DFT results

Calculations on Y10CoAl3 [P6_3/mmc, no. 194] with r²SCAN yield a magnetisation of 0.046 T and a spin polarisation at Fermi level of 23 %.

Calculations on K2TlCeS4 [P2/m, no. 10] with r2SCAN+rVV10 yield a formation energy of -1.42 eV per atom.

Calculations on Ba4Sr4Cu7CoO24 [Cm] with r²SCAN yield a net magnetic moment of 0.04 μB per atom.

With r2SCAN+rVV10, we obtain for K2Au2PaTe4 [C2/m, no. 12] an electrons per atom (filled shells, K 3p) of 6.0, a band centre from the valence band top (filled shells, K 3p) of -14.59 eV, an electrons per atom (filled shells, Au 5d) of 9.7, a band centre from the valence band top (filled shells, Au 5d) of -4.54 eV, an electrons per atom (filled shells, Pa 6d) of 2.7 and an electrons per atom (filled shells, Pa 5f) of 1.9.

Calculations on TiCoRhIr [Pmmm] with r²SCAN yield a formation energy of -0.57 eV per atom.

Calculations on Mg3Zn2Ga9 [Immm, no. 71] with r²SCAN yield a resistivity times mean free path along worst axis of 15.5 ×10⁻¹⁶ Ω m².

Calculations on Li3Pa3ZrSe8 [R-3m, no. 166] with HSE06 yield a calculated band gap of 0.14 eV.

With r²SCAN, we obtain for Y6C2NS3 [C2/m] a mean Bader basin volume (Y) of 14.2 Å³, a mean Bader basin volume (C) of 20.6 Å³, a mean Bader basin volume (N) of 18.1 Å³ and a mean Bader basin volume (S) of 26.0 Å³.